{"compound": "CH3SH adsorbed on a Ge–Ge dimer of the Ge(100) surface under +1% strain", "method": "CCSD(T) embedded in MP2", "binding energy of the intact molecule [eV]": 0.799, "barrier to moving the hydrogen [eV]": 0.209, "binding energy of the split molecule [eV]": 2.30, "energy released on splitting [eV]": 1.50}
{"compound": "(CH3)(SiH3)PH adsorbed on a Si–Ge dimer of the Si(100) surface under −1% strain", "method": "PySCF (PBE-D3)", "binding energy of the intact molecule [eV]": 1.53, "barrier to moving the hydrogen [eV]": 0.526, "binding energy of the split molecule [eV]": 2.36, "energy released on splitting [eV]": 0.825}